Calculated properties

PBEsol+D3 predicts that barium magnesium nitride (BaMgN$_{12}$) [F222] has a mean electron effective mass of 0.79 m_e. DFT (PBEsol) gives GaAlSTeSe [P1] (remark: doubtful) a mean electron effective mass of 0.40 m_e.